Crystal & Symmetry & System & Theory & Median mean free path of heat-carrying phonons [nm] & Median group velocity v$_g$ of the heat carriers [km/s] & Median relaxation time of heat-carrying phonons [ps] \\
\hline
Ca$_2$ZrTiO$_6$ & P2$_1$/c & at T = 600 K & r2SCAN meta-GGA & 6.9 & 3.6 & 1.6 \\
Ti$_2$Ni$_2$GaSb & I$\bar{4}$2d & at T = 300 K & r2SCAN meta-GGA & 74 & 3.2 & 20 \\
Bi$_2$MgTe$_4$ & R$\bar{3}$m & at T = 300 K & r²SCAN+rVV10 & 17 & 1.3 & 14 \\
K$_2$Mn$_3$S$_4$ & P2/c & at T = 300 K & r2SCAN meta-GGA & 11 & 2.2 & 4.4 \\